Calculated properties

Compound; Symmetry; Method; E_form [eV/atom]
monoclinic Zr3GaN5; C2/m; DFT-r2SCAN; -1.47
orthorhombic MoScAgO5; Pnma; DFT-r2SCAN; -2.25
monoclinic NbPdO4; P2_1/c; DFT-r2SCAN; -1.81
monoclinic HfZn3O5; Pc; DFT-r2SCAN; -2.33
BiPtO4; P2; r²SCAN+rVV10; -0.93
orthorhombic Ru3P4; Pmn2_1; r²SCAN+rVV10; -0.52
trigonal Cr2C; P-3m1; DFT-r2SCAN; 0.08
monoclinic AlMnSc2B2; Cm; DFT-r2SCAN; -0.46
cubic ScCsFr2F6; Fm-3m; DFT-r2SCAN; -3.51
triclinic HfRhAg2O5; P1; DFT-r2SCAN; -1.57
trigonal Bi2VLu; P3m1; r²SCAN+rVV10; -0.44
NaTcO(AsO4); C2/c; DFT-r2SCAN; -1.64
triclinic BBi; P-1; r²SCAN+rVV10; 0.05
monoclinic Mo2BiO7; P2_1/m; r²SCAN+rVV10; -1.98
tetragonal ordered FrSr0.75Ca0.25Bi; P4/nmm; r²SCAN+rVV10; -0.88
cubic ScY3O6; Ia-3; DFT-r2SCAN; -3.84